Simulation summary

NiZnAl4 [I4_1/amd] / r2SCAN / heat of formation -0.3 eV per atom
Hf5Ru4Co [P4/mmm] / r2SCAN+rVV10 / heat of formation -0.7 eV per atom
CdHgZn2Se4 [Pm] / GAM / heat of formation -0.4 eV per atom
ordered Zr0.5Ti1.5Mn [P4/mmm] / r2SCAN+rVV10 / heat of formation -0.1 eV per atom
V2CdBr6 [C2/m], free-standing 2D crystal, number of layers: 1 / r2SCAN+D3(BJ)-ATM (remark: not the ground state) / heat of formation -1.3 eV per atom
Rb2BaSn2Se4 [C2/m] / MS2 (remark: doubtful: it includes the strain energy of another functional's geometry) / heat of formation -1.1 eV per atom
In3Al6BC2 [C2/m] / vdW-DF2 (remark: doubtful: the reference from which the result counts may be unsound) / heat of formation 0.0 eV per atom
GeSi13 [R3m] / MACE-MPA-0 (machine-learned potential) / heat of formation 0.0 eV per atom
MgY2 [Cmcm] / LDA (remark: doubtful: it includes the strain energy of another functional's geometry) / heat of formation 0.0 eV per atom
Hf5ZrVN7 [R3m] / r2SCAN (remark: not the ground state; doubtful: it includes the strain energy of another functional's geometry) / heat of formation -1.9 eV per atom
CoNi [P-6m2] / PBEsol / heat of formation 0.0 eV per atom
RbAg3Te2 [C2/m] / TM (remark: doubtful: it includes the strain energy of another functional's geometry) / heat of formation -0.4 eV per atom
CaYAuGe [F-43m] / HSE06 (remark: doubtful: it includes the strain energy of another functional's geometry) / heat of formation -0.8 eV per atom
CsKLiSb [P2_1/m] / PET-MAD-S 1.6 (machine-learned potential) / heat of formation -0.6 eV per atom
MoZr2N3 [P2_1/m] / rev-vdW-DF2 (remark: doubtful: it includes the strain energy of another functional's geometry) / heat of formation -1.4 eV per atom
HfIn2 [Cmmm] / PET-OMat-S (machine-learned potential) / heat of formation -0.1 eV per atom